Computed values

compound  symmetry  theory  result  measured
anti-PbCl2-type rubidium telluride  -  hybrid DFT (HSE06)  calculated minimum direct band gap 2.60 eV; calculated electronic band gap E_g with SOC included 2.42 eV; calculated E_g^dir (with SOC) 2.42 eV  Rb2Te (phase not stated): band gap 3.3 eV
C8H10N2OS  P-1, #2  hybrid DFT (HSE06)  calculated minimum direct band gap 4.44 eV; calculated electronic band gap E_g with SOC included 4.34 eV  -
zinc indium telluride  P-42m, #111  r2SCAN+rVV10  calculated minimum direct band gap 1.18 eV; calculated electronic band gap E_g with SOC included 0.91 eV  ZnIn2Te4 (phase not stated): smallest direct gap 1.87 eV (300 K, unpolarized, reflection), band gap 1.35 eV (300 K, indirect, unpolarized, reflection)
Rb2Ac2USe6  C2/m, #12  hybrid DFT (HSE06)  calculated minimum direct band gap 2.74 eV  -